Computed values

α-cristobalite SiO2(101) with 4.9 single silanols per nm², band of the O-H stretch of weakly hydrogen-bonded OH bonded to Si (the higher in wavenumber of 2 such; 2 modes per cell) at the reacting site after the step O-H* + HfCp2Me2 → O-Hf(C5H5)2Me* + CH4, 1.6 nm² cell by r²SCAN+rVV10 (remark: such values missed their lab check in r2SCAN+rVV10; the product may have lower forms; rough for a hydrogen-bonded group) -> ν_anh (Morse estimate) 3524 cm⁻¹
Ge(100)-(2×1), with one SH and one H on each dimer, and every SH on the same side of the row, band of the S-H stretch of weakly hydrogen-bonded SH bonded to Ge (the higher in wavenumber of 2 such; one mode per cell) at the reacting site after the step S-H* + Hf(NMe2)4 → S-Hf(NMe2)3* + HNMe2, 1.3 nm² cell by r²SCAN+rVV10 (remark: the product may have lower forms; rough for a hydrogen-bonded group) -> ν_anh (Morse estimate) 2491 cm⁻¹
hydroxylated monoclinic HfO₂(1̄11) with terminal and bridging OH densities of 2.3 and 2.3 nm⁻² respectively, band of the O-H stretch of hydrogen-bonded OH bonded to two Hf (one mode per cell) at the reacting site after the step O-H* + HfCp2Cl2 → O-Hf(C5H5)2Cl* + HCl, 1.3 nm² cell by r²SCAN+rVV10 (remark: such values missed their lab check in r2SCAN+rVV10; the product may have lower forms; rough for a hydrogen-bonded group) -> ν_anh (Morse estimate) 3176 cm⁻¹
hydroxyl-covered monoclinic ZrO₂(001) with 7.5 bridged OH groups per nm², band of the O-H stretch of hydrogen-bonded OH bonded to two Zr (the higher in wavenumber of 2 such; 2 modes per cell) at the reacting site after the step O-H* + SiMe3(NMe2) → O-SiMe3* + HNMe2, 1.1 nm² cell by r²SCAN+rVV10 (remark: such values missed their lab check in r2SCAN+rVV10; the product may have lower forms; rough for a hydrogen-bonded group) -> ν_anh (Morse estimate) 3198 cm⁻¹